## ZB gallium(III) arsenide, Ga–Si complex (Ga_As–Si_As), charge 0, spin 1/2, about C1 symmetry, nucleus: As with 4 Ga at 2.45 to 2.47 Å, 4.01 Å from the atom with the most spin
r2SCAN on HSE06 geometries results
remark: sensitive to the k-mesh; the isotropic part lacks core polarization; in a test radical the isotropic part was over 25% off the all-electron value
⁷⁵As isotropic hyperfine coupling constant a_iso: 38.0 MHz
⁷⁵As dipolar hyperfine coupling A_dip (A∥ = A_iso + 2A_dip): 25.0 MHz